Computed values

M-type lutetium orthotantalate; HSE06+BSE (remark: doubtful); binding energy Eb of the lowest-energy direct exciton: 0.813 eV; index of refraction n at a wavelength of 589 nm accounting for electron-hole attraction: 2.188